Computed values

AlAs, (10-10)-oriented slab, about 14 Å thick, with P for the outermost As by PBEsol -> electron affinity 4.0 eV